{"formula": "Ta4CN", "sg": "C2/m, #12", "xc": "r2SCAN", "lattice constant a [Å]": 11.16, "unit cell dimension b [Å]": 3.099, "lattice parameter c [Å]": 5.369, "mass per unit volume [g/cm3]": 15.29, "average distance from each atom to its closest neighbor [Å]": 2.175, "lattice angle β of the conventional cell [°]": 118.7}
{"formula": "LaCu2InO4", "sg": "P-3m1", "case": "(11-20) surface, 5.4 Å film", "xc": "r2SCAN+rVV10", "surface formation energy [J/m²]": 0.91}